the rhombohedral NaO6SbSr3 (01-12) surface (R-3c) (terminated by a half-occupied layer of NaSr, with O beneath, from the bulk band edges) was studied in r²SCAN, where its E_vac − E_CBM equals -0.56 eV.

Nb(W) in monoclinic O4WZn (P2/c) was studied in r2SCAN with HSE06 band edges (remark: further charges may be stable), where its acceptor ionization energy (0/1-) equals 0.86 eV and its (0/1-) thermodynamic transition level below the conduction band edge equals 3.53 eV.

Within r2SCAN with HSE06 band edges, F(S) in monoclinic Ag4CdS7Si2 (Cc) (site 4a at 0.39 0.2 0.62) is found to have a (1+/1-) thermodynamic transition level above the valence band edge of 1.77 eV and a (1+/1-) thermodynamic transition level below the conduction band edge of 0.61 eV.

Within r2SCAN on a learned potential's paths, migration of the Sc vacancy in monoclinic Ga3Sc5 (C2/m) (path: the easiest) is found to have a migration energy ΔEm of 0.78 eV.

Within r2SCAN+U, the cubic F6MoSc (100) surface (Fm-3m) (terminated by a half-occupied layer of F, with ScMoF4 and 2 F beneath) is found to have a surface energy of 0.72 J/m^2.

Within r2SCAN+rVV10, neutral V(S) in monoclinic C8H8CdN6S2 (P2_1/c) (S-rich) is found to have a formation energy of the unrelaxed defect of 1.65 eV and a change in total magnetic moment of 0.0 Bohr magnetons.

Within DD-RSH-CAM, F(Se) in orthorhombic In2Se3 (Imm2) (site 2a at 0 0 0.28) (remark: further charges may be stable) is found to have a (1+/1-) thermodynamic transition level above the valence band edge of 1.43 eV and a (1+/1-) thermodynamic transition level below the conduction band edge of 0.02 eV.

Within r2SCAN+rVV10, the tetragonal ordered InAs0.5P0.5 (001) surface (I-42d) (terminated by a half-occupied layer of In, with AsP beneath, from the bulk band edges) is found to have an ionization energy of 4.85 eV.

Within r2SCAN with HSE06 band edges, Sb on Te's site in wurtzite BeTe (P63mc) (in the growth that favours it most) is found to have a ΔEf(q = 0) with the Fermi energy at the VBM of 1.41 eV and a ΔEf(q = -1) with the Fermi energy at the VBM of 1.65 eV.

V(Cd) in tetragonal ordered Mg0.2Cd0.8Se (I-4) was studied in r2SCAN+rVV10 with HSE06 band edges, where its (1-/2-) thermodynamic transition level above the valence band edge equals 1.10 eV and its (1-/2-) thermodynamic transition level below the conduction band edge equals 0.84 eV.

Within r2SCAN with HSE06 band edges, Sc(Mg) in tetragonal AlCuMg2Se4 (I-42m) (remark: further charges may be stable) is found to have a (1+/0) thermodynamic transition level above the valence band edge of 1.94 eV and a donor ionization energy (1+/0) of 0.78 eV.

Li on Mg's site in MgCdGe2As4 (I-4) (in the growth that favours it most) was studied in r2SCAN+rVV10 with HSE06 band edges, where its ΔEf(q = 0) with the Fermi energy at the VBM equals 1.05 eV and its ΔEf(q = -1) with the Fermi energy at the VBM equals 1.08 eV.